DFT results

[PET-MAD-S 1.6 (machine-learned potential)] Ba2InSr (#123): isotropic shear modulus μ (Hill approximation) = 8.70 GPa, isotropic Young's modulus in the Voigt–Reuss–Hill (VRH) scheme = 21.23 GPa, elastic tensor component C11 = 25.90 GPa, elastic tensor component C12 = 6.23 GPa, elastic tensor component C13 = 9.47 GPa, elastic tensor component C33 = 14.49 GPa
[PET-OMat-S (machine-learned potential)] AlCuNb (#107): isotropic shear modulus μ (Hill approximation) = 73.20 GPa, isotropic Young's modulus in the Voigt–Reuss–Hill (VRH) scheme = 188.6 GPa, elastic tensor component C11 = 241.4 GPa, elastic tensor component C12 = 96.35 GPa, elastic tensor component C13 = 120.9 GPa, elastic tensor component C33 = 182.5 GPa